Computed values

hydroxylated (001) surface of monoclinic ZrO₂ with 7.5 bridging OH groups per nm², band of the O-H stretch of hydrogen-bonded OH bonded to two Zr (2 modes per cell) at the reacting site before the step O-H* + HfCl4 → O-HfCl3* + HCl, simulation cell of 1.1 nm² / PBEsol / mean internuclear distance r of the bonds taking part in the stretch: 0.994 Å
bare m-HfO₂(1̄11), band of the Si-O stretch of O bonded to two Hf and Si (mixed with the symmetric N-C stretch of CH3 bonded to N; one mode per cell) at the reacting site after the step SiMe2(NMe2)2 → SiMe2(NMe2)* + NMe2*, simulation cell of 1.3 nm² / rev-vdW-DF2 (remark: the product may have lower forms) / mean internuclear distance r of the bonds taking part in the stretch: 1.645 Å